Calculated properties

## full-Heusler Ni2TiIn, (1 1 1) facet, treated as non-magnetic
r2SCAN results
surface energy γ: 1.97 J m-2

## LiCdSb in No. 186, (21-30) facet
r2SCAN results
surface energy γ: 0.44 J m-2

## Ni3Rh13 in No. 38, (0 1 1) facet
r2SCAN results
surface energy γ: 2.44 J m-2

## Li3MnNb4O12 in No. 1, (0 0 1) facet
r2SCAN results
surface energy γ: 0.92 J m-2